DFT results

## Ni$_3$Cu (I4/mmm)
TM results
DOS within ~0.2 eV of E$_F$: 0.998 states/eV per atom
average band velocity magnitude at E$_F$: 2.539 10⁵ m/s
spin polarisation in the vicinity of the Fermi level: -64.90 %
largest local magnetic moment (spin contribution): 0.623 Bohr magnetons